Computed values

As measured, Sb2Se1.5Te1.5 (alloy) has an optical gap of 0.09 eV (optical properties).
Task: estimate the HSE06@PBE result for Sb4Se3Te3 (space group Cm).
Answer: calculated band gap 0.2 eV

Task: estimate the r2SCAN result for a neutral Ba vacancy in BaAl4 (space group I4/mmm) (45-atom cell, Al-rich) (remark: doubtful).
Answer: energy of formation 1.8 eV

Q: What does PBE give for a two-dimensional structure of Y2C2IBr?
A: The DOS near E_F (about ±0.4 eV) is 0.247 states/eV per atom.

In the lab, CsI (Pm-3m) shows an ionisation energy of 6.4 eV (photoemission threshold).
Q: What does PBEsol give for a (001) slab of caesium iodide (space group Fm-3m) (film thickness 15.3 Å)?
A: The ionization energy is 5.5 eV.

Task: estimate the PBE result for a (100) slab of Ni2GaBi (space group Pmn2_1) (film thickness 8.1 Å).
Answer: ⟨d_NN⟩ 2.489 Å, extent of the slab's atomic coordinates along the surface normal 6.354 Å and minimum atomic pair distance r_min 2.400 Å

Task: estimate the PBEsol result for L10 CuNi (space group P4/mmm).
Answer: lattice parameter a 2.465 Å, unit-cell parameter c 3.547 Å, ρ_calc 9.418 g cm⁻³, ⟨d_NN⟩ 2.465 Å and minimum atomic pair distance r_min 2.465 Å

Task: estimate the PET-OMat-S+D3(BJ) (machine-learned potential) result for a (110) slab of chalcopyrite ZGP (space group I-42d) (film thickness 5.8 Å).
Answer: specific surface energy 1.0 J/m^2

Task: estimate the PET-MAD-S 1.6+D3(BJ) (machine-learned potential) result for a (110) slab of indium(III) nitride (space group F-43m) (film thickness 14.1 Å).
Answer: specific surface energy 1.7 J/m^2